KTl2NbSe4 (I-42m) was studied in PBEsol, where its lowest optical phonon frequency at Γ (imaginary shown as negative) equals 26.80 1/cm, its ⟨ε∞⟩ equals 7.393, its directionally averaged long-wavelength refractive index equals 2.719 and its double refraction (ne − no) equals -0.429. Within PBEsol+DMFT, cubic Sm3CoSn (Pm-3m) (remark: 4f levels left out) is found to have a computed bandgap of 0.00 eV. cubic FeRhCoSi (F-43m) (+2% axial strain in the [001] direction) was studied in HSE12s, where its density of states N(E) averaged over approximately EF ± 0.2 eV equals 0.121 states/eV per atom, its spin polarization around the Fermi energy equals 99.99 %, its max. atomic spin moment ms equals 3.697 μB, its elastic strain energy equals 2.650 meV per atom and its axial stress under uniaxial loading (tensile positive) equals 3.522 GPa. WCu5 (C2/m) was studied in r2SCAN, where its atomic volume equals 12.3 Å^3/atom. Within TASK, Ba2CuO2F (R-3m) is found to have an electron effective mass m* of 1.12 mₑ. Within r2SCAN, tetragonal InGa2AlP4 (I-4) is found to have a ⟨ε∞⟩ of 8.898 and a directionally averaged long-wavelength refractive index of 2.983. Within SCAN+rVV10, monoclinic Ba2SiF8 (C2/m) is found to have a heat of formation of -3.91 eV per atom. cubic Co7Au (Fm-3m) was studied in PBEsol, where its elastic constant C44 equals 155.0 GPa, its max. atomic spin moment ms equals 1.686 μB, its Poisson's ratio (Hill) equals 0.303, its longitudinal acoustic velocity (polycrystalline average) equals 5.717 km s⁻¹, its polycrystalline transverse sound velocity equals 3.042 km s⁻¹ and its Debye temperature ΘD from the average sound velocity equals 450.9 K.